| Crystal | Space group | Functional | Remark | Formation enthalpy [eV/atom] | experimental value |
|---|---|---|---|---|---|
| Cd3SnSeTe3 | R3m | r2SCAN-L | doubtful: it includes the strain energy of another functional's geometry | -0.41 | - |
| IrPd | I41/amd | RPA@r2SCAN | - | 0.10 | - |
| Fe2PtPd | Pmmm | PET-OMat-S (machine-learned potential) | - | -0.15 | - |
| MgTi3N | Pm-3m | DFT (LDA) | - | -0.99 | - |
| Hf2NbSe3Te3 | P3m1 | r2SCAN+rVV10 | - | -1.05 | - |
| Eu2MnH6 | P-3m1 | DFT-PBEsol | - | -0.48 | - |
| Mn3Pd | Imm2 | MACE-MPA-0 (machine-learned potential) | - | 0.06 | - |
| MgNi2 | Fd-3m | MACE-MPA-0 (machine-learned potential) | - | -0.21 | MgNi2 (P63/mmc): formation enthalpy -55.2 kJ/mol |
| Ti5Cr | Cmmm | LAK | doubtful: it includes the strain energy of another functional's geometry | 0.15 | - |
| La2Au3Al4Ge | P-4m2 | DFT (LDA) | doubtful: it includes the strain energy of another functional's geometry | -0.76 | - |
| La4H11F | Cm | DFT (LDA) | doubtful: it includes the strain energy of another functional's geometry | -1.00 | - |
| Y2Cr2C3 | C2/m | DFT (LDA) | doubtful: it includes the strain energy of another functional's geometry | -0.38 | - |